hybrid DFT (HSE06) run on C13H16O4S (P21, no. 4) finished: calculated minimum direct band gap = 4.83 eV, calculated band-gap energy (incl. SOC) = 4.79 eV
DFT (r2SCAN) run on Mn (Im-3m, no. 229) finished: imaginary part of the interband dielectric function at 0.5 eV = 9.4, imaginary part of the interband dielectric function at 0.75 eV = 4.7, imaginary part of the interband dielectric function at 1 eV = 2.8, imaginary part of the interband dielectric function at 1.25 eV = 4.4, imaginary part of the interband dielectric function at 1.5 eV = 5.1, imaginary part of the interband dielectric function at 2 eV = 8.1
r²SCAN+rVV10 shifted to the HSE06 gap run on C10H18BrNO4S (P21, no. 4) finished: refractive index at 589 nm at 43° to the c axis = 1.63, index of refraction at 29° to the a-axis for a wavelength of 589 nm = 1.66, index of refraction along b at a wavelength of 589 nm = 1.67
DFT (r2SCAN) run on RuFeTiSi (F-43m, no. 216) finished: B/G = 1.71, vl = 7.60 km s⁻¹, transverse acoustic velocity = 4.35 km s⁻¹, mean sound speed = 4.83 km s⁻¹, Debye temperature = 623 K, minimum lattice contribution to the thermal conductivity = 1.7 W/(m K)
DFT (r2SCAN) run on Ba2Pd3ZnSn4 (P-4m2) finished: unscreened Drude plasma energy = 4.42 eV, unscreened plasma energy (minimum over polarisation directions) = 3.22 eV, lowest plasmon frequency = 11.39 eV, LSPR quality factor −ε′/ε″ (λ = 633 nm) = 0.57, absorptance averaged over the solar spectrum in the opaque limit = 39 %, visible transmittance T_vis at a film thickness of 10 nm = 39 %
DFT (r2SCAN) run on CsCl-type AuCs finished: CBM effective mass = 0.27 m_e
DFT (r2SCAN) run on Rh2PrP2 (P4/nmm, no. 129) finished: B0 = 167 GPa
DFT (r2SCAN) run on SrPt2Ga2 (P4/nmm) finished: imaginary part of the interband dielectric function at 3 eV = 6.6, imaginary part of the interband dielectric function at 5 eV = 4.8
DFT (r2SCAN) run on ThCo (Cmcm) finished: Th 6d orbital occupancy per atom = 3.0, Th 6d-band center vs. EF (occupied states) = -2.32 eV, Th 5f orbital occupancy per atom = 0.6, Th 5f-band center vs. EF (occupied states) = -1.53 eV, Co 3d orbital occupancy per atom = 7.9, Co 3d-band center vs. EF (occupied states) = -1.71 eV
r²SCAN shifted to the HSE06 gap run on TlLuSe2O8 (P-3m1, no. 164) finished: n⊥c (λ = 589 nm) = 1.72, refractive index nc at 589 nm = 1.75
r²SCAN+rVV10 run on C8H16I4O4U (P21/c, no. 14) finished: C 2p orbital occupancy per atom = 2.7, occupied C 2p band center relative to the valence band maximum = -6.08 eV, O 2p orbital occupancy per atom = 4.1, occupied O 2p band center relative to the valence band maximum = -4.77 eV, I 5p orbital occupancy per atom = 5.3, occupied I 5p band center relative to the valence band maximum = -1.60 eV
DFT (r2SCAN) run on Ti2Co (I4/mmm) finished: ΔEf = -0.26 eV/atom